DFT results

Calculations on Hf3Ni2Ru3B2 (Pbam, no. 55) with r²SCAN yield an enthalpy of formation of -0.67 eV/atom. With r²SCAN, we obtain for LuMg2RuO6 (R3, no. 146) a max. atomic moment of 1.59 Bohr magnetons, a spontaneous magnetization of 0.00 T and a lowest energy among non-FM spin configurations, referenced to FM of -15 meV per magnetic atom.